Calculated properties

Crystal & Space group & Case & Functional & D(E) averaged from about 0.4 eV below to about 0.4 eV above E$_F$ [states/eV per atom] \\
\hline
HfRh$_6$SiP$_3$ & P-6 & - & MS-B86bl & 0.440 \\
TaW4Mo & P21/m & neutral W vacancy (next to 3 Mo and 5 W), 24-atom cell & r2SCAN+SOC & 0.539 \\